Simulation summary

[r²SCAN] K2PbTe2 (10-1) surface in #14 (remark: on (10−1), nearest to Pb and Te): DFT-r2SCAN reaction barrier for H2 dissociation starting from the free molecule and clean surface = 1.297 eV
[r²SCAN] Mg4In in I4/m, (312) surface (remark: on (312), next to Mg): DFT-r2SCAN reaction barrier for H2 dissociation starting from the free molecule and clean surface = 0.663 eV, transition-state (TS) energy for H2 splitting at the r2SCAN level = 0.66 eV, EFS(H2 dissociation, adjacent fragments, r²SCAN) = -0.60 eV